Computed values

crystal & case & functional & remark & d(Mo–O) at the transition state for the bond being cleaved [Å] & TS imaginary mode frequency with a frozen slab (absolute value) [cm^-1] & total net Bader charge of the adsorbed species in the TS geometry [e] \\
\hline
reaction MoO2(acac)2* → MoO(acac)2* + O* on Mo(321) & acac: acetylacetonate & rev-vdW-DF2 & the barrier may be far too high, as the path may not begin at the reactant's lowest pose & 3.42 & 100 & -3.19 \\